Simulation summary

gaseous TeMe(OSiMe3), name: methyl(trimethylsiloxo)tellurium by ωB97M-V without VV10//ωB97X-D3(BJ) → μ_tot 1.40 D
bare (100)-oriented TiN surface, one impact of a neutral 50 eV Ar atom, incidence angle 0° from the normal, aiming point displaced 0.1 Å from the centre of the widest gap between the outermost atoms, closest approach of the incident line 1.40 Å to one topmost N and 1.58 Å to another, substrate temperature 0 K by r²SCAN molecular dynamics (remark: not checked against measurements; one trajectory, not a mean) → final number of broken substrate bonds 0.00
ordered AlSb₀.₅As₀.₅ (P4̄m2), C replacing As (C_As), atomically ordered alloy by DD-RSH-CAM → minimum C–Al interatomic distance in charge state 0 2.02 Å, displacement of C from the lattice site in charge state 0 0.01 Å, minimum C–Al interatomic distance in charge state -1 2.03 Å, displacement of C from the lattice site in charge state -1 0.00 Å
TiSi (Pnma), I trapped at a vacancy of Si by r2SCAN meta-GGA (remark: not checked against measurements; the lowest interstitial has a host atom off its site, which may take a high barrier to reach; in the undisturbed crystal it would dissolve less, bind to vacancies much more strongly and perhaps move faster; the small cell strains the interstitial, raising its energy) → log₁₀ c_v for 50% I trapping at 100 °C (c_v in vacancies per host atom) -90.2, log₁₀ c_v for 50% I trapping at 400 °C (c_v in vacancies per host atom) -49.9, log₁₀ c_v for 50% I trapping at 800 °C (c_v in vacancies per host atom) -31.2